DFT results

r2SCAN meta-GGA gives GaIn2Au4Sr2 in I4/mmm a spectral width of the hyperbolic regime of 0.00 eV and an average imaginary part of the interband relative permittivity (800–2500 nm) of 29.

In experiments on AlAgS2 (chalcopyrite, I-42d), the band gap is 3.13 eV. GW (G0W0 from r2SCAN) predicts that AlAgS2 in P3m1 has a calculated bandgap of 3.07 eV.

r2SCAN meta-GGA gives Al6Ni5Co in Cmmm a density of states at the Fermi level of 0.36 per eV per atom.

r2SCAN+rVV10 predicts that Eu2SrSbBr3 in P4/mmm has an αs (opaque sample) of 82 %, a luminous transmittance T_lum for a 10 nm thin film of 71 %, a spectral width of the hyperbolic regime of 0.00 eV and an average imaginary part of the interband relative permittivity (800–2500 nm) of 2.1.

r2SCAN meta-GGA gives Ca3Zn4Si4 in Immm an elastic constant C44 of 43.0 GPa, an elastic constant C55 of 65.3 GPa and an elastic constant C66 of 37.2 GPa.

HSE06 hybrid DFT predicts that V3O2F5 in Immm has a calculated smallest direct band-gap energy Eg,dir of 2.52 eV.

r2SCAN meta-GGA predicts that AlMg4La5 in P4/mmm has a Vzz at the Al nucleus of -1.26 ×10²¹ V/m², an electric field gradient asymmetry η at the aluminum nucleus of 0.00, an unsigned quadrupole coupling constant (QCC) of Al of 4.45 MHz and an Al NQR frequency ν_NQR (highest line) of 1.34 MHz.

r2SCAN+rVV10 predicts that PdB2S4O16 in P-1 has a bulk modulus K of 29 GPa.